- fragmentation of adsorbed SiH3SiHSiH3 into SiH3SiH and SiH3 adspecies on Si-terminated CoSi2(111): optB88-vdW//rev-vdW-DF2 (remark: the same calculation in rev-vdW-DF2 missed its lab check; a bond is so stretched that an adsorbate may be little more than its pieces; the saddle has no imaginary mode on a rigid slab) energy barrier for the surface reaction from the adsorbed initial state 0.12 eV